Calculated properties

Ni$_2$MnFe (space group No. 51), 2 + 2 superlattice by PET-OMat-S (machine-learned potential) (remark: not the ground state; doubtful: it relaxed to a cell whose proportions differ from the given one's by over 8%) => ΔH$_f$ 0.0 eV atom⁻¹
Pt6AgAu (space group P4/mmm), 1 + 1 superlattice by TM (remark: doubtful: it includes the strain energy of another functional's geometry) => ΔH$_f$ 0.0 eV atom⁻¹
MgCdScN (space group No. 10), 1 + 1 superlattice by PET-MAD-S 1.6 (machine-learned potential) => ΔH$_f$ -0.1 eV atom⁻¹
BiSbNb$_2$O$_8$ (space group No. 8), 1 + 1 superlattice by WC => ΔH$_f$ -2.2 eV atom⁻¹
TiBrClI$_2$ (space group No. 65), 1 + 1 superlattice by PET-OMat-S+D3(BJ) (machine-learned potential) => ΔH$_f$ -1.3 eV atom⁻¹
YSeF (space group No. 12) by HSE06 => ΔH$_f$ -3.1 eV atom⁻¹
PtPdGe (space group No. 129) by vdW-DF3-opt2 (remark: doubtful: it includes the strain energy of another functional's geometry) => ΔH$_f$ -0.4 eV atom⁻¹
ZrTiMn$_2$Co$_2$ (space group No. 115), 2 + 2 superlattice by WC (remark: doubtful: it includes the strain energy of another functional's geometry) => ΔH$_f$ -0.3 eV atom⁻¹
U$_2$CuNiP$_4$ (space group No. 115), 1 + 1 superlattice by r²SCAN (remark: doubtful) => ΔH$_f$ -0.9 eV atom⁻¹
BaSrMg$_2$O$_8$ (space group No. 5), 2 + 2 superlattice by r²SCAN => ΔH$_f$ -1.8 eV atom⁻¹
Nb$_2$ZrTiSi$_4$ (space group No. 6) by r²SCAN => ΔH$_f$ -0.7 eV atom⁻¹
Cu$_2$C$_2$N$_2$SeS (space group No. 6), 3 + 3 superlattice by PET-OMAD-S (machine-learned potential) => ΔH$_f$ 0.2 eV atom⁻¹